DFT results

Experiment gives AgBr (Fm-3m) a shear modulus of 8.89 GPa (rock salt, 298 K, Hill average of single-crystal constants, ultrasonic pulse), a Young's modulus of 25.3 GPa, a Poisson's ratio of 0.399 (rock salt, single crystal, 300 K, Hill average of measured single-crystal constants, ultrasonic pulse), a C11 of 56.3 GPa (bromyrite, single crystal, 299 K) and a C12 of 33 GPa (single crystal, 293 K, ultrasonic).
Q: What does revTPSS give for rocksalt silver bromide (space group Fm-3m, cubic)?
A: The isotropic shear modulus is 8.16 GPa, the isotropic Young's modulus is 23.1 GPa, the isotropic Poisson's ratio is 0.415, the elastic constant C11 is 69.4 GPa, the elastic constant C12 is 33.5 GPa and the elastic constant C13 is 33.5 GPa.

Q: What does r2SCAN0 give for fluorite-type AuGa2?
A: The isotropic shear modulus is 26.8 GPa, the isotropic Young's modulus is 73.8 GPa, the isotropic Poisson's ratio is 0.376, the elastic constant C11 is 117 GPa, the elastic constant C12 is 90.6 GPa and the elastic constant C13 is 90.6 GPa.